Within rev-vdW-DF2, the reaction Ir(CH2CHCHCH2)(Cp)* → Ir(CH2CHCHCH)(Cp)* + H* on Ir(100) (remark: this method missed its lab check) is found to have an E_TS − E_IS, with the adsorbed reactant as initial state of 1.39 eV and an energy of the activated complex relative to the reactant in the gas phase of -0.11 eV.